{"compound": "Y₂CoIn₈ intermetallic", "space_group": "P4/mmm", "method": "GAM", "E_f [eV atom⁻¹]": -0.21}
{"compound": "C₂₆H₂₆F₂N₂S₃", "space_group": "P-1", "method": "r2SCAN+D3(BJ)", "remark": "doubtful: it includes the strain energy of another functional's geometry", "E_f [eV atom⁻¹]": -0.12}